Calculated properties

With hybrid DFT (HSE06), we obtain for a neutral Ni vacancy (site 1 of 3) in Al8AgNi6Pt (space group Cmmm) (32-atom simulation cell, with respect to the elemental phases) (remark: doubtful: it includes the strain energy of another functional's geometry) a formation energy E_f of 1.19 eV.
Calculations on a (100) film of TaCo2Ni (about 9 Å thick) with HISS yield an average DOS within approximately ±0.2 eV of the Fermi level of 0.298 states/eV per atom, a spin polarization near the Fermi level of 7.15 % and a largest on-site spin moment of 1.911 μB.
With rVV10, we obtain for Co substituting for Ni (site 2 of 4) in Ni9Si2Sb (space group P4/mmm) (5.56% Co) an average DOS within approximately ±0.4 eV of the Fermi level of 0.729 states/eV per atom.
With DFT-LDA, we obtain for Ge substituting for In (site 2 of 3) in Ca2AgIn8 (space group P4/mmm) (1 in 32) an average DOS within approximately ±0.4 eV of the Fermi level of 0.444 states/eV per atom.
Calculations on a neutral K vacancy in HfLi2K2Se4 (space group C2/m) (27-atom simulation cell) with DFT (r2SCAN) (remark: doubtful: the result may have an error that comes from the set-up or the analysis) yield a mean outward NN displacement Δr around the defect of 0.006 Å.
With hybrid DFT (HSE06), we obtain for a (001) slab of TlThTe2Br (space group P21/m) (t_film = 9.1 Å) a calculated band-gap energy of 2.47 eV.
With hybrid DFT (HSE06), we obtain for a neutral S-on-Te antisite in PtZrS3Te (space group P3m1) (24-atom simulation cell) a calculated largest energy gap near the Fermi level of 0.718 eV and a calculated highest occupied to lowest unoccupied eigenvalue gap of 0.718 eV.
With MACE-MPA-0 (machine-learned potential), we obtain for AuNiSb (space group F-43m) a lowest zone-center optical phonon frequency (negative if imaginary) of 93.29 cm^-1.
Calculations on the (11-20) surface of Al4N2PAs (space group P3m1) (7.0 Å film) with SevenNet-l3i5 (machine-learned potential) yield a surface energy γ of 0.20 J/m^2.
With DFT (PBEsol), we obtain for a neutral Au vacancy (site 2 of 5) in ZnAu7Sr2 (space group P-4m2) (30-atom simulation cell) an average DOS within approximately ±0.4 eV of the Fermi level of 0.371 states/eV per atom.
Calculations on Au7Sb3 (space group C2/m) with DFT (PBEsol) yield a unit-cell edge length a of 19.34 Å, a b-axis length of 3.776 Å, a c-axis lattice parameter of 5.674 Å and a β angle of the conventional unit cell of 107.0 °.
With DFT (r2SCAN), we obtain for a neutral Sb vacancy (site 5 of 6) in Al4GaInSb6 (space group P1) (24-atom simulation cell, with respect to the elemental phases) a formation energy E_f of 3.23 eV.